Calculated properties

## SrCuGe3 (I4mm, no. 107)
DFT-HSE06 results
formation energy per atom: -0.3 eV per atom

## FrTl2NbSeS3 (Cm, no. 8)
DFT-r2SCAN results
formation energy per atom: -1.0 eV per atom

## ScPt2Ga (I-4m2, no. 119)
BEEF-vdW results
formation energy per atom: -0.9 eV per atom

## TiMnRhSn (F-43m, no. 216)
RPA@r²SCAN results
formation energy per atom: -0.5 eV per atom